Relaxed structures from a DFT study of interstitial O at the perfect basal screw dislocation in GaN (P63mc)

They can include metastable forms and reference structures, such as a clean host or a free molecule. Learned potentials proposed many of the starting structures, and made any amorphous part.

The defect in the perfect supercell (Ga288N288O, charge -1, net moment 1 μB), relaxed in r2SCAN:
577
Lattice="16.5425 -15.5511 0 16.5425 15.5511 0 0 0 12.7345" pbc="T T T"
N 18.604 -12.73 -0.001
Ga 17.438 -12.957 1.54
N 15.548 -13.551 1.648
N 11.935 -11.004 1.593
N 17.404 -10.945 1.645
Ga 15.595 -10.349 1.601
Ga 21.175 -10.323 1.62
N 10.1 -8.416 1.591
N 15.604 -8.391 1.591
N 21.155 -8.379 1.608
Ga 11.939 -7.776 1.59
Ga 17.464 -7.807 1.578
Ga 22.988 -7.763 1.593
N 6.432 -5.832 1.59
N 11.941 -5.821 1.59
N 17.461 -5.835 1.589
N 22.986 -5.813 1.59
Ga 10.104 -5.187 1.59
Ga 15.625 -5.196 1.59
Ga 21.139 -5.192 1.587
Ga 26.658 -5.184 1.591
N 4.594 -3.246 1.592
N 10.105 -3.233 1.59
N 15.623 -3.237 1.591
N 21.141 -3.235 1.589
N 26.657 -3.232 1.59
Ga 6.43 -2.597 1.59
Ga 11.944 -2.597 1.59
Ga 17.462 -2.603 1.589
Ga 22.979 -2.597 1.59
Ga 28.498 -2.59 1.59
N 6.429 -0.645 1.587
N 11.945 -0.643 1.59
N 17.461 -0.648 1.59
N 22.977 -0.643 1.59
N 28.495 -0.639 1.589
Ga 4.587 0 1.591
Ga 10.107 -0.005 1.59
Ga 15.623 -0.012 1.59
Ga 21.139 -0.01 1.59
Ga 26.66 -0.001 1.589
Ga 32.221 0.043 1.563
N 4.65 1.948 1.608
N 10.115 1.948 1.592
N 15.623 1.942 1.59
N 21.136 1.944 1.59
N 26.644 1.952 1.591
Ga 6.474 2.596 1.609
Ga 11.951 2.584 1.591
Ga 17.461 2.578 1.59
Ga 22.974 2.583 1.59
Ga 28.486 2.591 1.592
N 6.464 4.55 1.603
N 11.951 4.536 1.591
N 17.461 4.53 1.59
N 22.972 4.536 1.59
Ga 10.115 5.181 1.592
Ga 15.623 5.168 1.591
Ga 21.136 5.17 1.59
Ga 26.645 5.18 1.591
N 10.113 7.134 1.591
N 15.621 7.118 1.592
N 21.136 7.121 1.59
Ga 11.95 7.771 1.591
Ga 17.459 7.755 1.591
Ga 22.973 7.766 1.59
N 11.951 9.723 1.591
N 17.458 9.705 1.595
Ga 15.61 10.333 1.591
Ga 21.135 10.351 1.592
N 15.599 12.27 1.592
Ga 17.442 12.853 1.633
N 0.907 -0.798 1.679
N 18.371 -13.623 3.146
Ga 14.669 -12.935 3.208
N 14.672 -10.982 3.202
N 20.217 -11.002 3.176
Ga 12.847 -10.36 3.189
Ga 18.366 -10.356 3.183
N 12.853 -8.405 3.185
N 18.386 -8.398 3.191
N 23.905 -8.411 3.186
Ga 9.184 -7.779 3.182
Ga 14.698 -7.773 3.184
Ga 20.218 -7.765 3.19
N 9.185 -5.825 3.182
N 14.699 -5.817 3.185
N 20.221 -5.813 3.186
N 25.739 -5.823 3.183
Ga 7.348 -5.189 3.183
Ga 12.862 -5.187 3.182
Ga 18.377 -5.194 3.178
Ga 23.9 -5.182 3.184
N 7.349 -3.236 3.182
N 12.863 -3.232 3.182
N 18.38 -3.236 3.181
N 23.899 -3.23 3.183
N 29.411 -3.235 3.183
Ga 3.672 -2.607 3.185
Ga 9.187 -2.596 3.182
Ga 14.703 -2.601 3.181
Ga 20.22 -2.602 3.181
Ga 25.739 -2.593 3.182
N 3.683 -0.654 3.183
N 9.189 -0.644 3.182
N 14.703 -0.646 3.182
N 20.219 -0.647 3.182
N 25.736 -0.641 3.181
N 31.255 -0.635 3.169
Ga 1.834 -0.03 3.18
Ga 7.349 -0.006 3.182
Ga 12.865 -0.008 3.182
Ga 18.381 -0.012 3.181
Ga 23.898 -0.005 3.181
Ga 29.422 0.004 3.179
N 7.372 1.946 3.197
N 12.868 1.945 3.183
N 18.38 1.941 3.181
N 23.89 1.948 3.182
N 29.377 1.956 3.197
Ga 3.66 2.592 3.161
Ga 9.203 2.589 3.189
Ga 14.705 2.58 3.182
Ga 20.217 2.58 3.181
Ga 25.729 2.588 3.182
N 9.204 4.541 3.187
N 14.705 4.532 3.183
N 20.216 4.533 3.182
N 25.725 4.542 3.183
Ga 7.369 5.187 3.192
Ga 12.868 5.174 3.183
Ga 18.379 5.168 3.182
Ga 23.89 5.177 3.182
N 12.865 7.125 3.183
N 18.379 7.12 3.184
N 23.889 7.13 3.183
Ga 9.197 7.776 3.184
Ga 14.703 7.759 3.186
Ga 20.219 7.755 3.183
N 14.701 9.707 3.189
N 20.225 9.704 3.184
Ga 18.384 10.327 3.195
Ga 12.869 10.366 3.183
N 18.395 12.263 3.211
Ga 14.707 12.968 3.176
N 15.616 -13.598 4.779
Ga 17.457 -12.968 4.753
N 11.929 -11.004 4.78
N 17.459 -11.011 4.779
Ga 15.62 -10.366 4.775
Ga 21.132 -10.372 4.772
N 10.1 -8.414 4.775
N 15.621 -8.408 4.775
N 21.142 -8.415 4.776
Ga 11.94 -7.775 4.776
Ga 17.46 -7.774 4.775
Ga 22.977 -7.777 4.775
N 6.431 -5.83 4.774
N 11.941 -5.821 4.775
N 17.459 -5.819 4.776
N 22.979 -5.823 4.774
Ga 10.104 -5.187 4.774
Ga 15.621 -5.187 4.775
Ga 21.14 -5.184 4.776
Ga 26.657 -5.184 4.775
N 4.597 -3.242 4.776
N 10.105 -3.233 4.774
N 15.622 -3.232 4.774
N 21.141 -3.231 4.775
N 26.655 -3.233 4.774
Ga 6.429 -2.595 4.775
Ga 11.944 -2.597 4.774
Ga 17.462 -2.601 4.773
Ga 22.979 -2.595 4.774
Ga 28.495 -2.59 4.773
N 0.92 -0.65 4.783
N 6.432 -0.643 4.774
N 11.946 -0.644 4.774
N 17.461 -0.646 4.774
N 22.977 -0.643 4.773
N 28.492 -0.64 4.773
Ga 4.591 -0.001 4.773
Ga 10.107 -0.005 4.774
Ga 15.623 -0.011 4.773
Ga 21.139 -0.009 4.773
Ga 26.656 -0.002 4.774
Ga 32.164 -0.002 4.765
N 10.116 1.947 4.779
N 15.624 1.942 4.773
N 21.134 1.944 4.773
N 4.587 1.953 4.766
N 26.636 1.95 4.778
Ga 6.426 2.59 4.773
Ga 11.951 2.584 4.776
Ga 17.462 2.578 4.773
Ga 22.972 2.584 4.773
Ga 28.474 2.592 4.781
N 6.435 4.544 4.774
N 11.953 4.537 4.776
N 17.461 4.53 4.774
N 22.97 4.537 4.773
Ga 10.116 5.181 4.778
Ga 15.623 5.169 4.774
Ga 21.134 5.171 4.774
Ga 26.641 5.182 4.777
N 10.115 7.133 4.776
N 15.622 7.119 4.776
N 21.136 7.123 4.776
Ga 11.951 7.772 4.775
Ga 17.458 7.755 4.777
Ga 22.971 7.768 4.774
N 11.95 9.724 4.775
N 17.456 9.703 4.781
Ga 15.622 10.36 4.773
Ga 21.135 10.357 4.775
N 15.623 12.311 4.771
Ga 17.461 12.95 4.777
N 18.374 -13.6 6.366
Ga 14.705 -12.959 6.366
N 14.697 -11.003 6.366
N 20.219 -11.009 6.366
Ga 12.861 -10.368 6.366
Ga 18.374 -10.376 6.366
N 12.86 -8.412 6.366
N 18.38 -8.416 6.366
N 23.9 -8.416 6.366
Ga 9.183 -7.778 6.366
Ga 14.702 -7.777 6.366
Ga 20.217 -7.781 6.366
N 9.185 -5.825 6.366
N 14.699 -5.821 6.366
N 20.22 -5.824 6.366
N 25.736 -5.825 6.366
Ga 7.348 -5.188 6.366
Ga 12.863 -5.186 6.366
Ga 18.381 -5.187 6.366
Ga 23.898 -5.186 6.366
N 7.35 -3.235 6.366
N 12.864 -3.232 6.366
N 18.382 -3.232 6.366
N 23.898 -3.233 6.366
N 29.411 -3.235 6.366
Ga 3.673 -2.598 6.366
Ga 9.186 -2.595 6.366
Ga 14.703 -2.598 6.366
Ga 20.22 -2.596 6.366
Ga 25.737 -2.594 6.365
N 3.677 -0.645 6.366
N 9.188 -0.642 6.366
N 14.703 -0.645 6.366
N 20.219 -0.644 6.366
N 25.733 -0.642 6.366
N 31.248 -0.642 6.365
Ga 1.834 -0.002 6.366
Ga 7.349 -0.002 6.366
Ga 12.865 -0.008 6.366
Ga 18.381 -0.011 6.366
Ga 23.897 -0.005 6.366
Ga 29.412 0.001 6.366
N 12.871 1.944 6.366
N 18.379 1.942 6.365
N 23.884 1.947 6.365
N 7.349 1.951 6.365
N 29.402 1.955 6.366
Ga 3.668 2.587 6.365
Ga 9.188 2.588 6.366
Ga 14.707 2.579 6.366
Ga 20.217 2.579 6.365
Ga 25.721 2.588 6.365
N 9.193 4.541 6.366
N 14.706 4.531 6.366
N 20.217 4.531 6.366
N 25.719 4.542 6.366
Ga 7.351 5.181 6.366
Ga 12.871 5.177 6.366
Ga 18.38 5.167 6.366
Ga 23.886 5.178 6.366
N 12.869 7.129 6.366
N 18.381 7.117 6.366
N 23.888 7.131 6.366
Ga 9.193 7.774 6.366
Ga 14.706 7.768 6.366
Ga 20.216 7.763 6.366
N 14.705 9.719 6.366
N 20.216 9.715 6.366
Ga 12.869 10.366 6.366
Ga 18.377 10.355 6.366
N 18.381 12.305 6.365
Ga 14.708 12.959 6.365
N 0.92 -0.65 7.948
N 15.616 -13.598 7.953
Ga 17.457 -12.968 7.978
N 11.929 -11.004 7.951
N 17.459 -11.011 7.952
Ga 15.62 -10.366 7.956
Ga 21.132 -10.372 7.959
N 10.1 -8.414 7.956
N 15.621 -8.408 7.956
N 21.142 -8.415 7.955
Ga 11.94 -7.775 7.955
Ga 17.46 -7.774 7.956
Ga 22.977 -7.777 7.956
N 6.431 -5.83 7.957
N 11.941 -5.821 7.956
N 17.459 -5.819 7.955
N 22.979 -5.823 7.957
Ga 10.104 -5.187 7.957
Ga 15.621 -5.187 7.956
Ga 21.14 -5.184 7.956
Ga 26.657 -5.184 7.957
N 4.597 -3.242 7.955
N 10.105 -3.233 7.957
N 15.622 -3.232 7.957
N 21.141 -3.231 7.956
N 26.655 -3.233 7.957
Ga 6.429 -2.595 7.957
Ga 11.944 -2.597 7.957
Ga 17.462 -2.601 7.958
Ga 22.979 -2.595 7.957
Ga 28.495 -2.59 7.958
N 6.432 -0.643 7.957
N 11.946 -0.644 7.957
N 17.461 -0.646 7.958
N 22.977 -0.643 7.958
N 28.492 -0.64 7.958
Ga 4.591 -0.001 7.958
Ga 10.108 -0.005 7.957
Ga 15.623 -0.011 7.958
Ga 21.139 -0.009 7.958
Ga 26.656 -0.002 7.957
Ga 32.164 -0.002 7.966
N 10.116 1.947 7.952
N 15.624 1.942 7.958
N 21.134 1.944 7.958
N 4.587 1.953 7.965
N 26.636 1.95 7.953
Ga 6.426 2.59 7.958
Ga 11.951 2.584 7.955
Ga 17.462 2.578 7.958
Ga 22.972 2.584 7.958
Ga 28.474 2.592 7.95
N 6.435 4.544 7.957
N 11.953 4.537 7.955
N 17.461 4.53 7.957
N 22.97 4.537 7.958
Ga 10.116 5.181 7.953
Ga 15.623 5.169 7.957
Ga 21.134 5.171 7.957
Ga 26.641 5.182 7.955
N 10.115 7.133 7.955
N 15.622 7.119 7.955
N 21.136 7.123 7.955
Ga 11.951 7.772 7.957
Ga 17.458 7.755 7.954
Ga 22.971 7.768 7.957
N 11.95 9.723 7.957
N 17.456 9.703 7.95
Ga 15.622 10.36 7.958
Ga 21.135 10.357 7.956
N 15.623 12.311 7.96
Ga 17.462 12.95 7.954
Ga 14.668 -12.936 9.523
N 14.672 -10.982 9.529
Ga 12.847 -10.36 9.542
Ga 18.366 -10.356 9.548
N 12.853 -8.405 9.547
N 18.386 -8.398 9.54
N 23.905 -8.411 9.545
Ga 9.184 -7.779 9.549
Ga 14.698 -7.773 9.547
Ga 20.218 -7.765 9.541
N 9.185 -5.825 9.549
N 14.699 -5.817 9.546
N 20.221 -5.813 9.546
N 25.739 -5.823 9.548
Ga 7.348 -5.189 9.549
Ga 12.862 -5.187 9.549
Ga 23.9 -5.182 9.547
N 7.349 -3.236 9.549
N 12.863 -3.232 9.549
N 18.38 -3.236 9.55
N 23.899 -3.23 9.548
N 29.411 -3.235 9.548
Ga 3.672 -2.607 9.546
Ga 9.187 -2.596 9.549
Ga 25.739 -2.593 9.549
N 3.683 -0.654 9.548
N 9.189 -0.644 9.549
N 14.703 -0.646 9.549
N 20.219 -0.647 9.55
Ga 7.349 -0.006 9.549
Ga 12.865 -0.008 9.549
Ga 23.898 -0.005 9.55
N 7.372 1.946 9.534
N 12.868 1.945 9.548
N 18.38 1.941 9.55
N 23.89 1.948 9.549
N 29.377 1.955 9.534
Ga 9.203 2.589 9.542
Ga 14.705 2.58 9.549
Ga 20.217 2.58 9.55
Ga 25.729 2.588 9.549
N 9.204 4.541 9.544
N 14.705 4.532 9.548
N 20.216 4.533 9.549
N 25.725 4.542 9.548
Ga 7.369 5.187 9.539
Ga 12.868 5.174 9.548
Ga 18.379 5.168 9.549
Ga 23.89 5.177 9.549
N 12.865 7.125 9.549
N 18.379 7.12 9.547
N 23.889 7.13 9.549
Ga 9.197 7.776 9.547
Ga 14.703 7.759 9.546
Ga 20.219 7.755 9.548
N 14.7 9.707 9.542
N 20.225 9.704 9.547
Ga 18.385 10.327 9.536
Ga 12.869 10.366 9.548
N 18.395 12.263 9.52
N 18.371 -13.623 9.585
N 20.217 -11.002 9.555
Ga 18.377 -5.194 9.553
Ga 14.703 -2.601 9.55
Ga 20.22 -2.602 9.55
N 25.736 -0.641 9.55
N 31.255 -0.635 9.562
Ga 1.834 -0.03 9.551
Ga 18.381 -0.012 9.55
Ga 29.422 0.004 9.552
Ga 3.66 2.592 9.57
Ga 14.707 12.968 9.555
N 15.548 -13.551 11.083
N 11.935 -11.004 11.139
N 17.404 -10.945 11.087
Ga 15.595 -10.35 11.13
Ga 21.175 -10.323 11.112
N 10.1 -8.416 11.14
N 15.604 -8.391 11.14
N 21.155 -8.379 11.123
Ga 11.939 -7.776 11.141
Ga 22.988 -7.763 11.138
N 6.432 -5.832 11.141
N 11.941 -5.821 11.141
N 17.461 -5.835 11.142
N 22.986 -5.813 11.141
Ga 10.104 -5.187 11.141
Ga 15.625 -5.196 11.141
Ga 21.139 -5.192 11.144
Ga 26.658 -5.184 11.14
N 4.594 -3.246 11.139
N 10.105 -3.233 11.141
N 15.623 -3.237 11.14
N 21.141 -3.235 11.142
N 26.657 -3.232 11.141
Ga 6.43 -2.597 11.141
Ga 11.944 -2.597 11.141
Ga 17.462 -2.603 11.142
Ga 22.979 -2.597 11.141
Ga 28.498 -2.59 11.142
N 0.907 -0.799 11.052
N 6.429 -0.645 11.144
N 11.945 -0.643 11.141
N 17.461 -0.648 11.141
N 22.977 -0.643 11.141
N 28.495 -0.639 11.143
Ga 4.587 0 11.14
Ga 10.107 -0.005 11.141
Ga 15.623 -0.012 11.141
Ga 21.139 -0.01 11.141
Ga 26.66 -0.001 11.142
N 4.65 1.948 11.123
N 10.115 1.948 11.139
N 15.623 1.942 11.141
N 21.136 1.944 11.141
N 26.644 1.952 11.14
Ga 6.474 2.596 11.122
Ga 11.951 2.584 11.14
Ga 17.461 2.578 11.141
Ga 22.974 2.583 11.141
Ga 28.486 2.591 11.139
N 6.464 4.549 11.128
N 11.951 4.536 11.14
N 17.461 4.53 11.141
N 22.972 4.536 11.141
Ga 10.115 5.181 11.14
Ga 15.623 5.168 11.14
Ga 21.136 5.17 11.141
Ga 26.645 5.18 11.141
N 10.113 7.134 11.14
N 15.621 7.118 11.139
N 21.136 7.121 11.141
Ga 11.95 7.771 11.141
Ga 17.459 7.755 11.14
Ga 22.973 7.766 11.141
N 11.951 9.723 11.14
N 17.458 9.705 11.137
Ga 15.61 10.333 11.14
Ga 21.135 10.351 11.139
N 15.599 12.27 11.139
Ga 17.442 12.852 11.098
Ga 17.438 -12.958 11.192
Ga 17.464 -7.807 11.153
Ga 32.22 0.043 11.168
O 17.278 -14.382 12.733
Ga 14.699 -12.956 12.733
N 14.687 -10.991 12.733
N 20.351 -10.886 12.733
Ga 18.386 -10.496 12.733
Ga 12.858 -10.367 12.733
N 18.387 -8.456 12.733
N 12.852 -8.409 12.733
N 23.901 -8.41 12.733
Ga 9.185 -7.78 12.733
Ga 14.693 -7.769 12.733
Ga 20.211 -7.802 12.733
N 9.185 -5.826 12.733
N 14.696 -5.814 12.733
N 20.221 -5.832 12.733
N 25.74 -5.823 12.733
Ga 7.348 -5.19 12.733
Ga 12.861 -5.184 12.733
Ga 18.381 -5.2 12.733
Ga 23.903 -5.179 12.733
N 7.349 -3.237 12.733
N 12.862 -3.231 12.733
N 18.382 -3.24 12.733
N 23.901 -3.228 12.733
N 29.413 -3.235 12.733
Ga 3.676 -2.625 12.733
Ga 9.186 -2.596 12.733
Ga 14.704 -2.603 12.733
Ga 20.219 -2.602 12.733
Ga 25.74 -2.591 12.733
N 3.66 -0.648 12.733
N 9.189 -0.642 12.733
N 14.703 -0.648 12.733
N 20.219 -0.647 12.733
N 25.736 -0.64 12.733
N 31.264 -0.642 12.733
Ga 1.761 -0.314 12.733
Ga 7.35 -0.001 12.733
Ga 12.866 -0.009 12.733
Ga 18.381 -0.012 12.733
Ga 23.899 -0.006 12.733
Ga 29.429 0.001 12.733
N 12.868 1.944 12.733
N 18.38 1.941 12.733
N 23.891 1.947 12.733
N 7.368 1.954 12.733
N 29.392 1.954 12.733
Ga 9.202 2.591 12.733
Ga 14.705 2.58 12.733
Ga 20.218 2.579 12.733
Ga 25.731 2.587 12.733
Ga 3.887 2.693 12.733
N 9.201 4.544 12.733
N 14.704 4.532 12.733
N 20.216 4.532 12.733
N 25.726 4.542 12.733
Ga 7.36 5.187 12.733
Ga 12.866 5.172 12.733
Ga 18.379 5.168 12.733
Ga 23.891 5.176 12.733
N 12.863 7.123 12.733
N 18.379 7.119 12.733
N 23.89 7.13 12.733
Ga 9.196 7.775 12.733
Ga 14.701 7.752 12.733
Ga 20.218 7.757 12.733
N 14.697 9.697 12.733
N 20.22 9.708 12.733
Ga 18.379 10.335 12.733
Ga 12.869 10.365 12.733
N 18.375 12.284 12.733
Ga 14.715 12.96 12.733
